First-principles data

At the rev-vdW-DF2 level, substitutional Ru on the Pt site in freestanding 1T-PtS2 monolayer shows a preferred charge state when the Fermi level lies at the middle of the band gap of 0.00 e.

At the r2SCAN+rVV10 level, Fe on W's site beside an adatom of H in free-standing monolayer 2H-WS2 shows a preferred charge state when the Fermi level lies at the middle of the band gap of 0.00 e.

According to dielectric-dependent range-separated hybrid r2SCAN, an adatom of W on the S face of free-standing Janus 2H-WSSe monolayer has a preferred charge state when the Fermi level lies at the middle of the band gap of 0.00 e, a most positive stable charge state of 1 e and a lower limit of the stable charge-state range of -1 e.

According to DFT-HSE06, an adatom of Au on free-standing monolayer InSe has a preferred charge state when the Fermi level lies at the middle of the band gap of 1 e, a most positive stable charge state of 1 e and a lower limit of the stable charge-state range of -1 e.

At the DFT-HSE06 level, substitutional carbon on the selenium sublattice of an unsupported 2H-WSe2 monolayer at 2% tensile biaxial strain shows a preferred charge state when the Fermi level lies at the middle of the band gap of 0.00 e, a most positive stable charge state of 0.00 e and a lower limit of the stable charge-state range of -1 e.

At the rev-vdW-DF2 level, vanadium on Mo's site beside a vacancy of Se in free-standing monolayer 2H-MoSe2 shows a preferred charge state when the Fermi level lies at the middle of the band gap of -1 e.

According to DFT-HSE06, P at the Se site of a free-standing 2H-phase Janus MoSSe monolayer has a preferred charge state when the Fermi level lies at the middle of the band gap of -1 e, a most positive stable charge state of 0.00 e and a lower limit of the stable charge-state range of -1 e.

At the DFT-HSE06 level, Ir on Pt's site in free-standing monolayer 1T-PtSe2 shows a preferred charge state when the Fermi level lies at the middle of the band gap of -1 e, a most positive stable charge state of 0.00 e and a lower limit of the stable charge-state range of -1 e.